{"compound": "orthorhombic Al3Co2FeNi2", "space_group": "Fmmm", "method": "r2SCAN", "largest atomic moment [μB]": 3.07, "magnetisation [T]": 0.76, "size of the spin polarisation at Fermi level [%]": 15, "lead of parallel spins over the best other order [meV per magnetic atom]": 91.7}
{"compound": "tetragonal Be3Ni2Rh", "space_group": "P4/mmm", "method": "r2SCAN", "magnetic moment [μB/atom]": 0.00}